Computed values

| crystal | space group | system | method | result |
|---|---|---|---|---|
| Y-Ru-Ga compound YRuGa3 | Pm-3m, cubic | Al(Ga) defect (14-fold site), 1 in 18 | r2SCAN+rVV10 | substitution energy 0.29 eV |
| Sc2Hf2N3 | P-1 | neutral Hf vacancy, 28-atom cell | PBEsol | average DOS within approximately ±0.4 eV of the Fermi level 0.343 states/eV per atom |
| Pd4AuIn | C2/m | (100) surface, 4.2 Å film | HSE06 | theoretical bandgap energy 0.00 eV |
| S4TeZr | - | free-standing 2D crystal | WC | electron affinity 4.86 eV |